## sodium ferrite (Pmc21, No. 26)
r2SCAN+U results
enthalpy of formation: -1.77 eV per atom
expt.: Na2Fe2O4 (phase not stated): formation enthalpy = -1330.5 kJ/mol (298 K)